Calculations on Rh [P6_3/mmc] with HSE06 hybrid DFT (remark: doubtful) yield a density of states within about 0.2 eV of the Fermi energy of 1.052 states/eV per atom.

Calculations on Y2Cl2I3Br [P1] with rVV10 (remark: doubtful) yield a CBM effective mass of 1.22 m₀.

With PET-OMAD-S (machine-learned potential), we obtain for Mg3PtZn3Ge2 [P-62m] a formation energy of -0.30 eV per atom.

With HSE06 hybrid DFT, we obtain for MgAu5As [P4/mmm] a formation energy of -0.14 eV per atom.

Calculations on KRbCrH5 [Pmmm] with DFT (PBEsol) (remark: not the ground state; doubtful) yield a harmonic average of the effective mass of holes over crystal directions of 6.647 m₀.

Calculations on SrNiRuSi2 [F222] with vdW-DF3-opt2 yield a density of states within about 0.4 eV of the Fermi energy of 0.450 states/eV per atom.

Calculations on rock-salt MgSe [Fm-3m] with DFT (PBEsol) yield an atomic volume of 20.2 Å³ per atom.

With DFT (PBEsol), we obtain for PtPd3 [Cmmm] a formation energy of -0.02 eV per atom.

With revTPSS, we obtain for B27 TiSi (+3.38% shear, axes [100] and [010]) a density of states within about 0.2 eV of the Fermi energy of 0.291 states/eV per atom, a ΔE vs. the undeformed cell of 8.904 meV atom⁻¹ and a shear stress component of 5.802 GPa.

Calculations on Cu2ZnSiS2Se2 [Fmm2] (-2% biaxial strain in the (001) plane) with r2SCAN meta-GGA yield an atomic volume of 19.1 Å³ per atom.

Calculations on ordered Mg0.75Hg0.25Te [P-43m] (+3% axial strain along [001] at fixed cross-section) with r2SCAN meta-GGA (remark: without LO-TO splitting) yield a highest phonon wavenumber at q = 0 (without LO–TO splitting) of 260 cm-1.

With DFT (PBEsol), we obtain for AlB2PAs2 [Imm2] a bulk modulus B_0 of 116 GPa.